DFT results

- transition state of the gas-phase reaction HfCpCl3 + C6H5OH → Hf(OC6H5)Cl3 + CpH, singlet path; second reactant: a molecular model of a phenolic hydroxyl; surface modeled: an oxidised carbon mask, or a resist: ωB97X-D3(BJ) r_Hf–C (breaking bond) 2.56 Å, bond order (Mayer) of the Hf–C bond undergoing cleavage 0.78, r_H–O (breaking bond) 1.31 Å, bond order (Mayer) of the H–O bond undergoing cleavage 0.32, r_Hf–O (forming bond) 2.08 Å, forming-bond Hf-O Mayer BO 0.62
- beta-Si3N4 (P63/m), B on Si's site next to C on Si's site, charge 0, spin 1/2, about C1 symmetry, nucleus: Si with 4 N at 1.72 to 1.73 Å, 1.72 Å from the atom with the most spin, the higher in isotropic coupling's size of 2 such: PBEsol on HSE06 geometries (remark: the isotropic part lacks core polarization) ²⁹Si a_iso 25.4 MHz, ²⁹Si anisotropic hyperfine parameter b (with A∥ = a + 2b) 0.70 MHz
- hexagonal wurtzite AlN, (0001) epitaxial film, in-plane biaxial strain +2%: r²SCAN+rVV10 (remark: this method missed its lab check) high-frequency dielectric constant perpendicular to the c axis 4.25, εzz^∞ (z ∥ c) 4.40
- the gas-phase dissociation SnCl(NH2)3 → Sn(NH2)3 + Cl: r²SCAN-D4//ωB97X-D3(BJ) (remark: not checked against measurements) bond strength (BDE, 0 K) 3.78 eV